Compound	Symmetry	Functional	Magnetic moment [μB/atom]
Li2YSn	Fm-3m	r²SCAN	0.0